Computed values

r²SCAN+rVV10 gives a Rh adatom on Pt(100) (remark: functionals disagree on its spin) a distance to the nearest Pt atom (at its lowest site) of 2.56 Å, a height above the clean surface's outermost atom (at its lowest site) of 1.61 Å, a Bader charge (at its lowest site) of 0.26 e and a magnitude of its Hirshfeld spin moment (at its lowest site) of 1.23 μB.